With revPBE+D3, we obtain for the bismuth iron molybdenum oxide Bi3FeMo2O12 (space group C2/c, no. 15) (remark: D3 may have made this false; in its own antiferromagnetic order) a net moment of 0.00 μB/atom. Calculations on CdCl2-type NiI2 (space group R-3m) with LAK (remark: in its own antiferromagnetic order) yield a net moment of 0.00 μB/atom. With PBE+D3, we obtain for the nickel oxide NiO (space group Fm-3m, no. 225) (remark: D3 may have made this false; in its own antiferromagnetic order) a net moment of 0.00 μB/atom. Calculations on Eu3S4 (space group I-43d) with HSE yield a net moment of 2.71 μB/atom.